Simulation summary

Crystal	System	Theory	Remark	Thermochemical threshold energy at 0 K [eV]
the gas-phase ion-pair formation e⁻ + MoSF2 → MoF2⁺ + S⁻ + e⁻	-	ωB97M-V//ωB97X-D3(BJ)	not checked against measurements; unsure, as CCSD(T) disagrees	11.05
gas-phase dissociative electron attachment e⁻ + PhNMe2 → Ph + NMe2⁻	parent molecule: N,N-dimethylaniline	ωB97M-V//ωB97X-D3(BJ)	not checked against measurements	3.54